First-principles data

According to r²SCAN, IrRh9Mg2 (space group P4/mmm) has a minimum Rh–Ir interatomic distance of 2.67 Å, a distance between nearest rhodium atoms of 2.67 Å and a minimum Mg–Rh interatomic distance of 2.70 Å.
At the r²SCAN level, Cd3TlO4 (space group Pmn21) shows a minimum Cd–O interatomic distance of 2.21 Å and a minimum Tl–O interatomic distance of 2.25 Å.
At the r²SCAN level, USr2O2N2 (space group I4/mmm) shows a minimum U–N interatomic distance of 2.11 Å, a minimum U–O interatomic distance of 2.18 Å and a minimum Sr–O interatomic distance of 2.41 Å.
According to r²SCAN, GaNi3 (space group P63/mmc) has a distance between nearest nickel atoms of 2.48 Å and a minimum Ni–Ga interatomic distance of 2.50 Å.